Calculated properties

[SCAN+rVV10] MoIr in P4/mmm, (110) surface, 3.9 Å film: surface energy = 3.64 J/m2